r2SCAN meta-GGA run on YHf3N4 in C2/m finished: crystallographic density Dx = 11.58 g/cc, ΔE vs. competing phases = 34 meV/atom, cohesive energy of the solid = 7.21 eV atom⁻¹, electronic density of states at the Fermi level N(EF) = 0.27 per eV per atom
r2SCAN+U run on 3R-CuScO2 finished: crystallographic density Dx = 4.57 g/cc, ΔE vs. competing phases = 3 meV/atom
r2SCAN meta-GGA run on Sr2Ir2In in C2/c finished: crystallographic density Dx = 9.01 g/cc, ΔE vs. competing phases = 10 meV/atom, cohesive energy of the solid = 4.49 eV atom⁻¹, electronic density of states at the Fermi level N(EF) = 0.53 per eV per atom
r2SCAN meta-GGA run on K4Si23 clathrate finished: crystallographic density Dx = 2.44 g/cc, ΔE vs. competing phases = 11 meV/atom, cohesive energy of the solid = 4.13 eV atom⁻¹, electronic density of states at the Fermi level N(EF) = 0.37 per eV per atom [expt.: density 2.39 g/cm³ (single crystal, directly measured, not X-ray density)]
r2SCAN meta-GGA run on Y5Ni2Al3 in Cmcm finished: crystallographic density Dx = 4.65 g/cc, ΔE vs. competing phases = 18 meV/atom, cohesive energy of the solid = 4.52 eV atom⁻¹, electronic density of states at the Fermi level N(EF) = 0.74 per eV per atom
r2SCAN+rVV10 run on Na3Sr2Cl7 in Cm, no spin finished: crystallographic density Dx = 2.79 g/cc, cohesive energy of the solid = 3.89 eV atom⁻¹
r2SCAN meta-GGA run on Fe5Al2B in I4/mcm finished: crystallographic density Dx = 6.29 g/cc, ΔE vs. competing phases = 140 meV/atom, cohesive energy of the solid = 4.69 eV atom⁻¹, electronic density of states at the Fermi level N(EF) = 0.48 per eV per atom
r2SCAN meta-GGA run on Sr6ZrO8 in Fm-3m finished: crystallographic density Dx = 4.74 g/cc, ΔE vs. competing phases = 19 meV/atom, cohesive energy of the solid = 5.77 eV atom⁻¹